DFT results

1. monoclinic hafnium oxide [P2₁/c], (Zr_Hf–Nb_Hf) defect complex, in the q = +1 charge state: r2SCAN Bader charge on a single O atom at 3.0 Å from the defect centre, the higher of 2 distinct values there -1.23 e, net atomic charge from Bader analysis for one O atom 3.1 Å from the center of the defect -1.35 e, net atomic charge from Bader analysis for one Hf atom 3.2 Å from the center of the defect 2.65 e, net atomic charge from Bader analysis for one O atom 3.2 Å from the center of the defect -1.25 e, net atomic charge from Bader analysis for one O atom 3.7 Å from the center of the defect -1.35 e, net atomic charge from Bader analysis for one O atom 3.9 Å from the center of the defect -1.33 e